First-principles data

- ZnAl2SnO6 (P-3m1): r2SCAN+rVV10 formation energy from the elements -2.38 eV per atom
- Cs₂BaTiS₅ (P2₁): rev-vdW-DF2 density ρ 3.97 g/cm3, energy relative to the most stable decomposition products 21 meV/atom
- MgCoSb6 (P-3m1): r2SCAN+rVV10 density ρ 6.70 g/cm3, energy relative to the most stable decomposition products 224 meV/atom, cohesion energy 2.90 eV per atom, density of states at the Fermi level 0.27 per eV per atom
- NaBaP (P6₃/mmc): HSEsol calculated energy gap 1.20 eV
- VSbO₄Se (P1): r2SCAN+U+rVV10 density ρ 5.27 g/cm3, energy relative to the most stable decomposition products 62 meV/atom
- NiPtGeO5 (Cc): r2SCAN+U volume 10.3 Å³ per atom
- BaOs2O6 (P4/mmm): DFT (r2SCAN) largest local moment 0.85 μ_B, spontaneous magnetization 0.00 T, min(E_non-FM) − E_FM -170.9 meV per magnetic atom
- Th₃Mo₂Os₅ (P-6m2): DFT (r2SCAN) magnetization M 0.00 Bohr magnetons per atom
- LaHfFe₂ (P2/m): DFT (r2SCAN) volume 19.9 Å³ per atom
- CoSc₂VN₄ (P-1): hybrid DFT (HSE06) (remark: the magnetic order is undecided) magnetization M 0.00 Bohr magnetons per atom
- SrFe₅OsO₁₁ (P-3m1): r2SCAN+U formation energy from the elements -1.80 eV per atom
- orthorhombic Bi₅O₇I, (001) facet: r2SCAN+D4 E_surf 0.26 J/m2
- ReMnGe₂ (Pmn2₁): DFT (r2SCAN) magnetization M 0.00 Bohr magnetons per atom
- FeRuO4 (I41md): r2SCAN+U largest local moment 3.89 μ_B, spontaneous magnetization 0.00 T
- Ni₃MnO₆ (R3), start: r²SCAN: G₀W₀@r2SCAN QP gap E_g from r2SCAN-based G0W0 1.54 eV, smallest direct QP gap between same-spin bands from single-shot GW on r2SCAN 1.57 eV, CBM exchange splitting ΔE_ex (G₀W₀/r²SCAN) 0.16 eV, energy separation between the spin-up and spin-down valence band maxima in single-shot GW starting from r2SCAN 0.00 eV
- Ca₉Ni₂₄H₂₉ (Cmmm): DFT (r2SCAN) formation energy from the elements -0.35 eV per atom
- CsCl-type RhIn (Pm-3m): derived from ABINIT (r2SCAN) and from the RPA on formation and cohesion (on r2SCAN's orbitals) ΔE_f(RPA) − ΔE_f(DFT) -0.01 eV per atom
- Nb₂V₅Cu₃ (P4/nmm): DFT (r2SCAN) formation energy from the elements 0.04 eV per atom
- Zr₃GeO₈ (I-42m), (112) facet: DFT (r2SCAN) E_surf 1.53 J/m2
- Ca2Al2O5 (Ima2), (211) surface: DFT (r2SCAN) E_surf 1.60 J/m2
- NaAgFe₂S₄ (I-4): DFT (r2SCAN) formation energy from the elements -0.67 eV per atom
- SrOs2O6 (Pmma): DFT (r2SCAN) formation energy from the elements -1.61 eV per atom
- TiV2Al (F-43m): DFT (r2SCAN) largest local moment 2.02 μ_B, spontaneous magnetization 0.02 T, Fermi-level spin polarization magnitude 30 %
- Mg₂TiNbO₅N (P1): DFT (r2SCAN) bulk modulus B_0 170 GPa